Simulation summary

rev-vdW-DF2 run on hydroxylated (101) face of α-cristobalite SiO₂ with 4.9 OH nm⁻² present as single silanols, band of the rock of CH3 bonded to Si (the highest in wavenumber of 3 such; 3 modes per cell) at the reacting site before the step O-SiMe3* + AlMe2(OiPr) → O-AlMe(OiPr)* + SiMe4 (earlier: SiMe3(NMe2) binds at O-H and loses NMe2 as HNMe2), 1.6 nm² surface cell (remark: such values missed their lab check in r2SCAN+rVV10) finished: harmonic vibrational frequency (intensity-weighted average) = 840 cm⁻¹